{"formula": "LaLuO3", "sg": "P3m1", "case": "(11-20) surface, 3.7 Å film", "xc": "r2SCAN", "mean nearest-neighbour distance [Å]": 2.151, "slab thickness d between the centres of the outermost atoms [Å]": 2.581, "minimum interatomic distance [Å]": 2.110}
{"formula": "GeSc2Te4", "sg": "R3m, #160", "xc": "r2SCAN+rVV10", "formation enthalpy [eV atom⁻¹]": -0.99}